DFT results

Compound & Symmetry & Case & Functional & Remark & Result & observed \\
\hline
Li2SrSe2 & P-3m1 & - & G0W0+BSE & - & refractive index at 589 nm with excitons 2.248 & - \\
monoclinic GeHf3O8 & P2/m, #10 & - & BLYP & - & volume 12 Å³ per atom & - \\
monoclinic Ca2Cd3Se4Te & Cm, #8 & - & HSE06 hybrid DFT & - & volume 26 Å³ per atom & - \\
tetragonal KHCl2 & I4/mcm, #140 & - & GGA-PBEsol & without LO-TO splitting & highest zone-center phonon frequency 1013 cm⁻¹ & - \\
TiNBr & R-3m & - & HSE06+D3(BJ) & - & calculated band gap 1.4 eV & - \\
cubic Pb2InNbO6 & Fm-3m, #225 & - & GGA-PBEsol & without LO-TO splitting & highest zone-center phonon frequency 830 cm⁻¹ & - \\
tetragonal TiTa2Ru3 & P4/mmm, #123 & - & r2SCAN meta-GGA & - & density of states within about 0.2 eV of the Fermi level 0.870 states/eV per atom & - \\
cubic PtCu2 & Fm-3m, #225 & - & DFT-LDA & - & density of states within about 0.2 eV of the Fermi level 0.391 states/eV per atom; mean Fermi velocity 3.477 10⁵ m/s & - \\
orthorhombic RbO & Immm, #71 & - & HSE06@PBE & - & calculated smallest direct gap 3.684 eV & - \\
orthorhombic CuSi2P3 & Imm2, #44 & - & HSE06 hybrid DFT & - & calculated band gap 0.3 eV & - \\
YGe2 & P21/m & - & HSE06 hybrid DFT & - & calculated band gap 0.0 eV & YGe2 (Cc (tetragonal), I41/amd): band gap 0 eV (a metal, no gap) \\
SnBi4S7 & P-3m1 & +1.2% uniaxial strain along [11-20] & r²SCAN+rVV10 & without LO-TO splitting & highest zone-center phonon frequency 263 cm⁻¹ & - \\